Simulation summary

We ran optB88-vdW//rev-vdW-DF2 on the reaction AlH3* → AlH2* + H* on Mo(110) (remark: the same calculation in rev-vdW-DF2 missed its lab check) and found that its Ea from the adsorbed reactant is 0.36 eV and its saddle-point energy with respect to the gaseous reactant is -2.73 eV.
We ran rev-vdW-DF2 on the decomposition of surface-bound SiHCl to surface-bound SiH and chlorine adatom on Ir(111) (remark: this method missed its lab check) and found that its Ea from the adsorbed reactant is 0.15 eV.
We ran r2SCAN+rVV10//rev-vdW-DF2 on the elementary step SiC* -> C* + Si* on the Rh(111) surface (remark: the same calculation in rev-vdW-DF2 missed its lab check; the slab's lower magnetic state isn't used) and found that its Ea from the adsorbed reactant is 0.22 eV.
When the reaction Ru(cyclo[C(CH2CH2)CHCHCHCHCH])(CH2CHCHCH2)* → Ru(CH2CHCHCH2)* + cyclo[C(CH2CH2)CHCHCHCHCH]* on Ru(10-15) is calculated with RPBE//rev-vdW-DF2 (remark: a bond is so stretched that an adsorbate may be little more than its pieces; the barrier may be too low, as DFT didn't follow the whole path), the Ea from the adsorbed reactant is 0.40 eV.